Relaxed structures from a DFT study of these cases:
- an As vacancy with added 2 F near the interface of Al2O3 on Ga-terminated GaAs(001)
- an As vacancy near the interface of Al2O3 on Ga-terminated GaAs(001)

They can include metastable forms and reference structures, such as a clean host or a free molecule. Learned potentials proposed many of the starting structures, and made any amorphous part.

A periodic cell (Al56As47F2Ga56H2O95, net moment 1 μB), relaxed in r2SCAN:
258
Lattice="11.3358 0 0 0 11.3358 0 -0.0466 0.1965 31.2178" pbc="T T T"
Ga 8.656 8.7 0.159
Ga 2.573 8.823 0.234
Ga 8.156 2.746 0.262
O 1.722 4.092 0.257
Ga 5.784 5.507 0.32
Ga 0.124 11.256 0.306
Ga 5.263 0.475 0.491
Ga 2.854 2.907 0.984
As 9.804 4.297 1.378
As 1.251 7.159 1.47
As 7.051 7.271 1.479
As 4.092 10.062 1.703
As 9.883 10.064 1.732
As 1.322 1.337 1.907
As 6.954 1.466 1.876
As 4.357 4.45 1.95
Ga 8.445 5.744 2.906
Ga 11.205 2.969 2.98
Ga 2.679 5.847 3.028
Ga 11.281 8.539 3.043
Ga 5.596 8.608 2.993
Ga 8.434 0.045 3.189
Ga 5.685 2.972 3.324
Ga 2.767 11.35 3.289
As 1.309 4.354 4.436
As 9.83 7.13 4.434
As 9.828 1.567 4.495
As 4.146 7.234 4.451
As 6.979 9.961 4.519
As 4.182 1.514 4.602
As 7.118 4.441 4.559
As 1.303 9.929 4.575
Ga 11.235 0.103 5.898
Ga 2.712 2.952 5.923
Ga 5.57 5.809 5.879
Ga 11.247 5.751 5.887
Ga 8.42 8.539 5.895
Ga 5.601 0.077 5.966
Ga 8.455 2.955 5.959
Ga 2.765 8.58 5.962
As 1.306 1.51 7.336
As 7.015 1.525 7.341
As 4.161 4.377 7.301
As 1.329 7.158 7.333
As 6.982 7.177 7.346
As 9.823 10.002 7.3
As 9.861 4.354 7.362
As 4.162 10.013 7.369
Ga 8.433 0.092 8.731
Ga 5.561 2.941 8.722
Ga 2.753 5.767 8.748
Ga 11.251 8.601 8.731
Ga 2.726 0.096 8.76
Ga 11.24 2.919 8.775
Ga 8.403 5.748 8.75
Ga 5.578 8.599 8.773
As 4.14 1.536 10.142
As 1.337 4.344 10.143
As 9.833 7.174 10.139
As 7.016 10.03 10.144
As 9.819 1.492 10.192
As 6.982 4.327 10.166
As 4.14 7.198 10.185
As 1.308 10.013 10.189
Ga 5.582 0.117 11.517
Ga 11.267 5.764 11.548
Ga 8.429 8.601 11.54
Ga 11.246 0.103 11.631
Ga 2.708 2.929 11.572
Ga 8.372 2.89 11.604
Ga 5.562 5.757 11.562
Ga 2.71 8.596 11.635
As 9.861 4.316 12.93
As 4.106 4.366 12.948
As 7.009 7.193 12.932
As 1.329 1.535 13.04
As 6.889 1.511 13.039
As 1.284 7.149 13.044
As 9.833 9.964 13.017
As 4.171 10.095 12.951
Ga 8.469 5.767 14.268
Ga 5.535 8.594 14.287
Ga 8.288 11.312 14.329
Ga 2.841 0.19 14.44
Ga 5.417 2.969 14.429
Ga 2.767 5.759 14.446
Ga 11.203 2.938 14.453
Ga 11.272 8.615 14.505
F 7.003 9.866 14.858
As 6.969 4.443 15.578
As 9.738 1.394 15.805
As 9.798 7.092 15.844
As 4.085 7.299 15.833
As 1.548 9.987 15.772
As 1.321 4.325 15.942
As 4.071 1.643 16.007
Ga 8.183 2.898 16.916
Ga 0.152 0.159 16.996
Ga 5.638 5.876 17.02
Ga 5.897 0.376 17.201
Ga 0.158 5.997 17.331
Ga 8.322 7.964 17.546
Ga 2.339 2.725 17.604
Ga 2.674 8.621 17.671
F 7.952 9.72 17.672
O 6.94 1.858 17.939
O 0.965 7.673 17.901
H 4.966 4.855 18.003
O 6.69 7.175 17.955
O 1.226 1.241 18.183
O 8.737 3.709 18.454
O 11.186 10.36 18.453
O 4.319 8.38 18.647
O 4.826 11.21 18.673
O 11.281 5.084 18.925
Al 11.189 8.66 18.88
O 2.826 3.881 18.998
O 9.598 7.802 18.976
O 2.346 10.001 19.192
Al 7.545 2.452 19.536
Al 5.838 7.631 19.54
Al 1.12 11.291 19.555
Al 10.043 3.898 19.687
Al 4.046 9.757 19.779
Al 5.237 0.787 20.081
O 6.393 3.804 20.092
Al 4.392 4.041 20.086
Al 1.399 4.757 20.131
O 4.943 6.074 20.234
O 6.943 0.761 20.336
O 1.896 6.603 20.295
O 9.128 2.351 20.353
O 0.348 3.176 20.36
O 7.357 6.928 20.411
O 6.073 9.302 20.455
Al 8.921 7.642 20.64
O 4.373 2.229 20.675
O 0.078 8.641 20.655
Al 7.237 5.22 20.818
O 10.908 11.306 20.769
O 9.063 4.954 20.871
O 1.877 0.887 20.996
Al 3.485 6.713 21.039
O 8.771 9.347 21.102
O 3.828 8.464 21.168
Al 7.361 10.488 21.184
O 4.304 11.023 21.173
O 3.098 4.653 21.271
Al 9.749 1.144 21.359
Al 0.611 7.084 21.447
Al 10.425 9.824 21.602
Al 0.915 2.207 21.672
O 0.338 5.295 21.673
Al 3.416 1.178 21.808
O 9.934 7.142 22.09
O 8.6 0.225 22.227
Al 5.039 9.283 22.239
Al 10.022 5.26 22.414
O 6.78 5.217 22.538
O 10.788 1.846 22.632
O 2.175 2.749 22.822
O 6.497 10.329 22.838
O 3.561 6.557 22.914
Al 2.987 4.487 23.03
O 6.05 7.875 23.035
O 1.078 7.677 23.061
O 6.695 2.115 23.256
O 9.044 3.856 23.32
Al 5.402 6.19 23.324
O 10.768 9.7 23.34
O 4.003 0.855 23.455
Al 7.252 3.799 23.51
O 4.64 4.373 23.614
O 3.749 9.412 23.613
Al 7.675 0.342 23.748
Al 10.676 7.618 23.85
Al 2.679 7.922 23.811
Al 9.86 2.455 24.012
O 10.657 5.82 24.051
Al 7.149 8.865 24.087
O 1.509 0.695 24.286
Al 5.353 1.625 24.268
Al 0.396 10.677 24.485
Al 3.095 10.9 24.462
Al 1.555 2.576 24.615
O 2.043 4.447 24.565
O 8.257 10.191 24.577
O 8.789 7.809 24.692
O 8.772 1.395 24.841
O 11.174 3.08 24.977
O 1.779 9.697 25.031
O 5.303 6.285 25.08
O 6.431 0.5 25.207
O 6.826 4.213 25.157
Al 5.013 4.455 25.402
Al 10.883 4.798 25.419
O 4.694 2.649 25.516
O 2.35 7.188 25.49
Al 9.494 9.388 25.51
O 11.034 8.176 25.59
O 6.121 8.958 25.623
O 10.619 10.786 25.834
O 3.997 11.398 25.946
Al 2.257 5.463 26.025
Al 1.35 8.468 26.242
O 9.399 5.126 26.344
Al 5.859 7.336 26.342
Al 7.799 1.154 26.417
O 2.043 2.31 26.38
Al 5.655 10.526 26.372
Al 8.968 7.101 26.505
Al 3.718 1.736 26.606
Al 7.61 4.57 26.712
O 3.766 4.861 26.654
O 0.641 5.231 26.754
O 7.345 6.505 26.819
O 7.932 2.784 27.044
O 8.88 8.915 27.102
O 4.618 7.233 27.588
Al 10.546 11.094 27.561
O 6.684 11.498 27.614
O 9.08 0.688 27.809
Al 0.872 2.305 27.773
O 6.062 4.526 27.803
O 2.097 9.018 27.769
O 4.839 9.837 27.853
O 0.71 0.56 28.024
O 10.682 3.163 27.997
O 9.95 6.918 28.001
Al 10.405 5.176 28.107
O 4.361 1.686 28.224
Al 4.52 5.536 28.263
Al 9.022 2.654 28.435
Al 3.756 8.537 28.399
O 11.013 9.704 28.517
O 8.641 4.514 28.765
Al 9.661 8.551 28.766
Al 4.84 11.318 28.77
Al 1.431 10.358 28.919
O 1.866 2.842 29.126
O 3.055 5.375 29.137
Al 7.696 11.458 29.218
Al 6.962 4.865 29.293
O 3.032 11.295 29.294
Al 3.143 1.723 29.535
O 0.108 5.353 29.585
O 5.7 6.049 29.728
O 8.424 9.844 29.712
Al 1.72 4.579 29.798
O 8.287 1.849 29.883
O 3.527 8.475 30.08
O 6.013 11.453 30.089
H 10.769 0.956 30.387
O 9.781 7.728 30.472
O 1.177 10.147 30.704
O 6.892 4.222 30.925
O 3.939 1.977 31.062
Ga 10.856 6.263 31.138

A periodic cell (Al56As47F2Ga56H2O95, charge -1), relaxed in r2SCAN:
258
Lattice="11.3358 0 0 0 11.3358 0 -0.0466 0.1965 31.2178" pbc="T T T"
Ga 8.658 8.697 0.16
Ga 2.575 8.816 0.234
Ga 8.157 2.74 0.254
O 1.734 4.097 0.253
Ga 5.788 5.495 0.307
Ga 0.124 11.25 0.308
Ga 5.266 0.468 0.49
Ga 2.857 2.904 0.985
As 9.804 4.29 1.375
As 1.252 7.153 1.471
As 7.05 7.261 1.473
As 4.093 10.056 1.701
As 9.883 10.059 1.737
As 1.323 1.334 1.905
As 6.958 1.461 1.872
As 4.363 4.446 1.949
Ga 8.444 5.737 2.91
Ga 11.204 2.963 2.986
Ga 2.682 5.842 3.034
Ga 11.282 8.532 3.049
Ga 5.594 8.598 2.995
Ga 8.432 0.04 3.197
Ga 5.688 2.965 3.326
Ga 2.766 11.345 3.29
As 1.309 4.348 4.438
As 9.83 7.122 4.435
As 9.828 1.562 4.499
As 4.145 7.229 4.458
As 6.974 9.951 4.52
As 4.182 1.508 4.602
As 7.119 4.433 4.562
As 1.303 9.925 4.577
Ga 11.233 0.097 5.909
Ga 2.714 2.946 5.93
Ga 11.248 5.746 5.898
Ga 5.57 5.8 5.89
Ga 8.418 8.531 5.9
Ga 5.592 0.066 5.976
Ga 8.455 2.949 5.973
Ga 2.761 8.577 5.976
As 1.307 1.505 7.341
As 7.017 1.507 7.341
As 4.163 4.366 7.307
As 1.323 7.157 7.344
As 6.981 7.173 7.349
As 9.818 9.994 7.302
As 9.86 4.354 7.372
As 4.149 10.012 7.386
Ga 8.423 0.07 8.747
Ga 5.566 2.92 8.73
Ga 2.705 0.091 8.796
Ga 11.243 2.915 8.784
Ga 2.763 5.771 8.757
Ga 8.402 5.751 8.771
Ga 5.577 8.595 8.786
Ga 11.243 8.603 8.753
As 1.34 4.348 10.141
As 4.152 1.517 10.158
As 9.819 1.477 10.188
As 6.978 4.317 10.16
As 4.145 7.196 10.192
As 9.814 7.195 10.164
As 1.286 10.004 10.227
As 7.012 10.015 10.164
Ga 11.265 5.777 11.541
Ga 2.725 2.935 11.565
Ga 8.379 2.888 11.586
Ga 5.603 5.79 11.578
Ga 8.364 8.56 11.613
Ga 5.536 11.381 11.563
Ga 11.205 0.09 11.675
Ga 2.763 8.627 11.673
As 9.874 4.308 12.913
As 4.1 4.4 12.935
As 1.351 1.529 13.022
As 6.892 1.506 13.005
As 1.294 7.154 13.029
As 6.919 7.228 13.021
As 4.281 9.959 13.053
As 9.738 9.988 13.104
Ga 8.435 5.77 14.196
Ga 2.885 0.122 14.341
Ga 5.452 2.995 14.357
Ga 11.271 2.978 14.423
Ga 8.344 0.196 14.46
Ga 2.752 5.76 14.474
Ga 11.301 8.65 14.467
Ga 5.907 8.857 14.82
As 6.978 4.429 15.558
As 1.583 9.99 15.743
As 9.878 1.521 15.824
As 9.887 7.04 15.765
As 4.061 7.245 15.824
As 4.056 1.672 15.915
As 1.352 4.291 15.94
F 7.163 11.243 16.086
Ga 8.262 2.966 16.916
Ga 0.206 0.146 16.978
Ga 5.552 5.777 17.015
Ga 5.808 0.687 17.215
Ga 0.231 5.975 17.321
Ga 8.42 7.701 17.5
Ga 2.347 2.703 17.601
Ga 2.757 8.54 17.558
O 6.754 6.992 17.815
O 7.026 1.905 17.936
O 1.013 7.649 17.892
H 4.979 4.76 18.047
O 1.26 1.21 18.189
F 7.508 9.245 18.291
O 11.193 10.322 18.419
O 8.772 3.73 18.485
O 4.519 8.511 18.582
O 4.907 11.308 18.662
O -0.014 5.097 18.925
Al 11.219 8.619 18.862
O 2.834 3.825 19
O 9.648 7.705 18.969
Al 6.234 8.202 19.148
O 2.375 9.983 19.162
Al 1.122 11.257 19.548
Al 7.58 2.523 19.564
Al 10.017 4.033 19.744
Al 4.04 9.766 19.776
O 6.382 3.758 20.088
Al 5.296 0.775 20.152
Al 4.303 3.952 20.18
Al 1.399 4.739 20.16
O 1.99 6.586 20.305
O 7.208 7.081 20.289
O 7.01 0.806 20.354
O 0.316 3.199 20.397
O 9.111 2.495 20.491
O 4.925 5.711 20.505
O 6.098 9.491 20.474
Al 8.9 7.454 20.636
O 0.128 8.637 20.634
Al 6.784 5.396 20.717
O 10.874 11.291 20.726
O 4.38 2.19 20.755
O 9.022 5.267 20.794
O 1.854 0.875 21.001
Al 3.576 6.738 21.032
O 3.901 8.462 21.119
O 8.771 9.275 21.052
Al 7.441 10.51 21.196
O 4.277 11.016 21.172
Al 9.762 1.171 21.342
O 2.896 4.476 21.309
Al 0.689 7.108 21.426
O 0.274 5.368 21.622
Al 10.399 9.783 21.567
Al 0.919 2.218 21.678
Al 3.388 1.144 21.834
O 8.651 0.202 22.228
O 9.914 7.228 22.16
Al 5.08 9.309 22.211
Al 9.971 5.354 22.394
O 6.763 5.279 22.516
O 10.804 1.82 22.643
O 2.16 2.673 22.89
O 3.57 6.568 22.892
O 6.53 10.354 22.852
Al 2.951 4.426 23.048
O 6.057 7.899 23.031
O 1.106 7.683 23.054
O 6.703 2.128 23.231
O 9.045 3.888 23.25
Al 5.386 6.21 23.311
O 10.778 9.692 23.318
Al 7.249 3.832 23.433
O 4.018 0.829 23.467
O 4.617 4.364 23.598
O 3.763 9.411 23.589
Al 7.692 0.343 23.741
Al 10.696 7.64 23.829
Al 2.696 7.924 23.812
Al 9.85 2.485 23.975
O 10.658 5.837 24.048
Al 7.162 8.874 24.091
Al 5.368 1.634 24.248
O 1.518 0.662 24.33
Al 0.4 10.649 24.475
Al 3.107 10.883 24.469
Al 1.526 2.538 24.638
O 2.013 4.434 24.575
O 8.267 10.206 24.6
O 8.768 7.818 24.718
O 8.774 1.417 24.82
O 11.152 3.08 24.978
O 1.794 9.663 25.014
O 6.832 4.215 25.109
O 5.297 6.285 25.068
O 6.438 0.512 25.203
Al 5.015 4.45 25.376
Al 10.889 4.806 25.406
O 4.7 2.643 25.507
O 2.357 7.173 25.49
Al 9.494 9.382 25.522
O 11.037 8.176 25.584
O 6.121 8.961 25.623
O 10.632 10.772 25.834
Al 2.256 5.452 26.026
O 4 11.385 25.959
Al 1.355 8.452 26.237
O 9.398 5.123 26.335
Al 5.858 7.335 26.329
Al 7.807 1.159 26.398
O 2.043 2.305 26.393
Al 5.664 10.529 26.37
Al 8.962 7.097 26.502
Al 3.724 1.731 26.599
O 3.773 4.851 26.638
Al 7.606 4.566 26.671
O 0.636 5.232 26.756
O 7.339 6.498 26.811
O 7.937 2.788 27.03
O 8.882 8.915 27.116
O 4.619 7.228 27.578
Al 10.55 11.086 27.558
O 6.689 11.501 27.61
O 9.086 0.688 27.795
Al 0.873 2.296 27.783
O 6.07 4.517 27.782
O 2.101 9.014 27.762
O 4.851 9.831 27.857
O 0.711 0.553 28.031
O 10.687 3.157 27.998
O 9.947 6.912 27.998
Al 10.407 5.17 28.102
O 4.362 1.685 28.221
Al 4.525 5.527 28.245
Al 9.023 2.654 28.425
Al 3.762 8.533 28.394
O 11.018 9.698 28.52
O 8.654 4.506 28.773
Al 9.665 8.545 28.768
Al 4.844 11.317 28.765
Al 1.435 10.351 28.918
O 1.866 2.835 29.134
O 3.057 5.364 29.116
Al 7.699 11.457 29.212
Al 6.969 4.854 29.274
O 3.037 11.289 29.29
Al 3.147 1.718 29.535
O 0.113 5.352 29.582
O 5.702 6.035 29.712
O 8.427 9.845 29.714
Al 1.724 4.578 29.794
O 8.289 1.844 29.872
O 3.521 8.466 30.073
O 6.016 11.452 30.085
H 10.765 0.946 30.388
O 9.783 7.724 30.472
O 1.181 10.144 30.703
O 6.889 4.209 30.908
O 3.942 1.972 31.061
Ga 10.858 6.256 31.138

A periodic cell (Al56As47F2Ga56H2O95, net moment 1 μB), relaxed in r2SCAN:
258
Lattice="11.3358 0 0 0 11.3358 0 -0.0466 0.1965 31.2178" pbc="T T T"
Ga 8.674 8.703 0.167
Ga 2.588 8.819 0.237
Ga 8.17 2.747 0.25
O 1.743 4.1 0.267
Ga 5.802 5.506 0.304
Ga 0.142 11.256 0.309
Ga 5.283 0.475 0.495
Ga 2.876 2.911 0.988
As 9.82 4.297 1.378
As 1.267 7.157 1.472
As 7.068 7.271 1.476
As 4.112 10.062 1.704
As 9.907 10.067 1.737
As 1.344 1.34 1.909
As 6.978 1.471 1.874
As 4.382 4.457 1.947
Ga 8.467 5.752 2.903
Ga 11.231 2.977 2.978
Ga 2.705 5.855 3.024
Ga 11.31 8.545 3.044
Ga 5.62 8.614 2.993
Ga 8.465 0.058 3.186
Ga 2.795 0.022 3.289
Ga 5.715 2.983 3.319
As 1.339 4.362 4.434
As 9.859 7.139 4.432
As 9.858 1.577 4.498
As 4.173 7.24 4.452
As 7.012 9.974 4.514
As 4.215 1.526 4.599
As 7.146 4.449 4.559
As 1.334 9.937 4.576
Ga 11.273 0.116 5.897
Ga 2.748 2.966 5.918
Ga 5.602 5.82 5.878
Ga 11.282 5.765 5.883
Ga 8.457 8.556 5.888
Ga 5.644 0.097 5.96
Ga 8.49 2.971 5.96
Ga 2.8 8.592 5.962
As 1.348 1.523 7.333
As 7.053 1.547 7.348
As 4.197 4.388 7.304
As 1.361 7.172 7.337
As 7.02 7.195 7.334
As 9.861 10.017 7.3
As 9.897 4.373 7.361
As 4.212 10.027 7.356
Ga 2.787 0.112 8.743
Ga 8.48 0.114 8.732
Ga 5.603 2.966 8.735
Ga 2.792 5.782 8.746
Ga 8.44 5.775 8.742
Ga 11.286 8.619 8.735
Ga 11.28 2.936 8.765
Ga 5.63 8.622 8.763
As 4.198 1.536 10.149
As 1.376 4.358 10.138
As 9.855 7.2 10.146
As 7.069 10.043 10.144
As 9.865 1.52 10.189
As 7.026 4.371 10.173
As 4.192 7.223 10.174
As 1.37 10.035 10.168
Ga 5.672 0.141 11.53
Ga 11.294 5.781 11.53
Ga 11.313 0.131 11.606
Ga 2.763 2.944 11.553
Ga 8.407 2.912 11.602
Ga 5.613 5.81 11.574
Ga 2.761 8.615 11.614
Ga 8.49 8.655 11.571
As 9.893 4.346 12.928
As 4.156 4.386 12.93
As 1.383 1.567 13.03
As 1.341 7.146 13.013
As 7.042 7.27 13.003
As 9.916 10.025 13.006
As 4.225 10.122 12.962
As 6.993 1.502 13.051
Ga 8.494 5.777 14.291
Ga 5.298 8.419 14.288
Ga 2.887 0.22 14.438
Ga 5.501 2.977 14.357
Ga 11.259 2.979 14.44
Ga 2.748 5.698 14.43
Ga 0.035 8.665 14.432
Ga 8.356 11.279 14.454
As 7.018 4.402 15.579
As 9.861 1.438 15.766
As 9.923 7.12 15.782
As 1.612 10.007 15.765
As 4.003 7.184 15.889
As 4.077 1.746 15.964
As 1.346 4.321 15.957
F 6.267 10.49 16.286
Ga 8.267 2.849 16.898
Ga 0.193 0.155 16.991
Ga 5.64 5.783 17.004
Ga 5.696 0.558 17.285
Ga 0.232 6.006 17.342
Ga 8.457 7.773 17.53
Ga 2.34 2.71 17.62
O 6.752 7.115 17.716
Ga 2.711 8.679 17.66
O 7.047 1.747 17.889
O 1.025 7.678 17.917
H 4.958 4.883 18.056
O 1.254 1.212 18.196
F 7.566 9.277 18.375
O 11.187 10.319 18.422
O 8.739 3.665 18.456
O 4.478 8.552 18.573
O 4.759 11.356 18.777
O 11.29 5.087 18.912
Al 11.214 8.625 18.901
O 2.834 3.819 19.014
O 9.658 7.688 18.992
Al 6.216 8.236 19.126
O 2.347 9.977 19.201
Al 7.54 2.466 19.533
Al 1.089 11.268 19.575
Al 9.971 4.008 19.73
Al 4.038 9.796 19.825
O 6.34 3.725 20.032
Al 4.252 3.932 20.232
Al 1.35 4.745 20.181
O 7.167 7.052 20.228
Al 5.235 0.796 20.255
O 1.954 6.585 20.322
O 6.957 0.797 20.367
O 0.278 3.193 20.389
O 9.066 2.474 20.482
O 4.883 5.678 20.534
O 6.048 9.5 20.461
Al 8.858 7.426 20.642
Al 6.748 5.363 20.699
O 0.104 8.644 20.666
O 10.837 11.28 20.727
O 8.979 5.252 20.777
O 4.337 2.204 20.865
O 1.82 0.876 21.011
Al 3.543 6.731 21.052
O 3.88 8.454 21.13
O 8.727 9.247 21.062
Al 7.403 10.494 21.202
Al 9.73 1.164 21.345
O 2.831 4.465 21.331
O 4.233 11.009 21.262
Al 0.651 7.104 21.45
O 0.227 5.362 21.614
Al 10.35 9.78 21.589
Al 0.886 2.224 21.68
Al 3.319 1.153 21.92
O 8.627 0.177 22.224
O 9.874 7.206 22.164
Al 5.036 9.303 22.251
Al 9.931 5.336 22.395
O 6.737 5.253 22.499
O 10.774 1.817 22.639
O 2.144 2.639 22.899
O 3.542 6.552 22.907
O 6.505 10.336 22.856
O 6.039 7.882 23.029
Al 2.931 4.418 23.069
O 1.073 7.662 23.078
O 6.681 2.105 23.236
O 9.019 3.869 23.241
Al 5.367 6.192 23.313
O 10.749 9.677 23.332
Al 7.224 3.811 23.43
O 3.989 0.814 23.529
O 4.599 4.348 23.604
O 3.736 9.385 23.624
Al 7.674 0.324 23.748
Al 10.655 7.617 23.849
Al 2.663 7.903 23.84
Al 9.829 2.475 23.981
O 10.631 5.812 24.047
Al 7.147 8.853 24.095
O 1.493 0.639 24.345
Al 5.357 1.617 24.272
Al 0.378 10.625 24.49
Al 3.086 10.858 24.515
O 1.991 4.413 24.587
O 8.251 10.186 24.598
Al 1.507 2.512 24.657
O 8.757 7.801 24.72
O 8.758 1.399 24.82
O 11.134 3.063 24.981
O 1.767 9.641 25.041
O 6.822 4.202 25.106
O 5.288 6.27 25.069
O 6.428 0.492 25.214
Al 5.007 4.436 25.385
Al 10.879 4.791 25.412
O 4.7 2.632 25.528
O 2.334 7.152 25.511
Al 9.473 9.369 25.534
O 11.012 8.152 25.603
O 6.11 8.944 25.626
O 10.608 10.757 25.845
Al 2.243 5.431 26.042
O 3.988 11.365 25.997
O 9.39 5.111 26.341
Al 5.849 7.319 26.333
Al 1.331 8.429 26.265
Al 7.799 1.147 26.407
O 2.037 2.29 26.405
Al 5.659 10.51 26.386
Al 8.957 7.081 26.514
Al 3.721 1.72 26.618
O 3.764 4.835 26.644
Al 7.599 4.553 26.669
O 0.623 5.216 26.766
O 7.332 6.482 26.812
O 7.935 2.778 27.031
O 8.864 8.897 27.126
O 4.611 7.213 27.58
Al 10.545 11.076 27.568
O 6.686 11.491 27.619
O 9.081 0.679 27.804
Al 0.871 2.283 27.801
O 6.066 4.505 27.786
O 2.1 8.996 27.779
O 4.86 9.812 27.878
O 0.709 0.539 28.039
O 10.686 3.145 28.006
O 9.941 6.898 28.01
Al 10.405 5.157 28.111
O 4.365 1.679 28.236
Al 4.522 5.514 28.249
Al 9.021 2.646 28.428
Al 3.764 8.518 28.407
O 11.017 9.682 28.519
O 8.656 4.494 28.78
Al 9.661 8.534 28.773
Al 4.848 11.306 28.775
Al 1.436 10.341 28.922
O 3.057 5.352 29.123
O 1.865 2.822 29.151
Al 7.702 11.452 29.219
Al 6.971 4.85 29.274
O 3.039 11.28 29.301
Al 3.152 1.708 29.548
O 0.115 5.342 29.59
O 5.707 6.033 29.71
O 8.434 9.843 29.723
Al 1.725 4.567 29.805
O 8.293 1.841 29.879
O 3.536 8.451 30.089
O 6.022 11.448 30.094
H 10.783 0.959 30.395
O 9.792 7.723 30.481
O 1.186 10.138 30.709
O 6.902 4.218 30.915
O 3.953 1.972 31.071
Ga 10.868 6.258 31.139
